Simulation summary

Formula	Space group	System	Method	Remark	Result
Ti2ZrMoTe8	-	neutral Te vacancy (next to 2 Ti and 1 Zr) in a sheet, 24-atom cell	mBEEF	not the ground state; doubtful	E_vac − EF 5.2 eV
Ni₂VPO₇	Cm, monoclinic	Au-on-Ni substitution (Au_Ni), 1 out of 6	DFT-r2SCAN	-	substitution energy 3.2 eV
1T-platinum diselenide	-	Mg-on-Pt substitution (MgPt), 11.1% Mg-doped	GFN1-xTB (tight binding)	-	density of states within about 0.4 eV of the Fermi energy 0.285 states/eV per atom
Sr2LaInTe4	P2/m	neutral Sr vacancy (site 1 of 2), 32-atom cell	DFT-r2SCAN	doubtful: the moment doesn't fit the electron count, so bands are partly filled on this k-mesh	net spin magnetic moment per cell 1.001 μB; max. atomic spin moment ms 0.137 μB